DFT results

compound, space group, theory, remark, formation energy [eV per atom]
Ni5SbTi, P4/mmm, HSE, -, -0.26
Nb2Pd3Pt3, C222, HSE, -, -0.70
AlN4Sc2Y, P4mm, GGA-PBEsol, -, -1.64
eta-Hf3N2, R-3m, MACE-MPA-0 (machine-learned potential), -, -1.50
InGa3Te3Se, P3m1, PET-OMat-S+D3(BJ) (machine-learned potential), -, -0.35
IrSbTe, Pca2_1, GGA-PBEsol, -, -0.42
GaAl5, P-6m2, r2SCAN+SOC, -, 0.06
As4Ga5N, I-4, optB88-vdW, doubtful: it includes the strain energy of another functional's geometry, -0.29
CsKPtH2, R3m, HSE, -, -0.37
AgGa2NaS2Te2, C2, GGA-PBEsol, -, -0.54
RbKAs2F8, C2, SevenNet-l3i5 (machine-learned potential), -, -2.47
Ru5Ta, P-62m, AM05, -, -0.09
Ti5Sn, Cmmm, r²SCAN, -, -0.21
CuMgPd2, P4/mmm, PET-OMat-S (machine-learned potential), -, -0.48
K2O5P2S, Imm2, GGA-PBEsol, -, -1.91
Rh3In4, Cmmm, r²SCAN, -, -0.49